Computed values

8-formula-unit CaTiO3 perovskite supercell with 6 Pb substituted for Ca, one quasi-random cell, stress-free, space group Pmm2, pseudocubic axes a ≤ b ≤ c by r²SCAN+rVV10 (remark: not checked against measurements; functionals give different forms of the perovskite cell; the cell is polar, so this may be a frozen ferroelectric's response; includes local shifts around the defects) => P_ionic from formal oxidation states 68.6 μC/cm2
rutile stannic oxide, substitutional Cd impurity at the Sn site (Cd_{Sn}), charge +1, spin 3/2, about C1 symmetry, nucleus: Sn with 6 O at 1.99 to 2.12 Å, 2.12 Å from the atom with the most spin by HSE => spin density integrated over the atom's Voronoi cell -0.006 electrons, site-projected net spin of s character (PAW sphere) -0.003 electrons, integrated p spin density inside the atomic PAW sphere -0.007 electrons, d-projected spin magnetization within the atom's PAW sphere -0.003 electrons, f component of the site's PAW-sphere spin magnetisation 0.001 electrons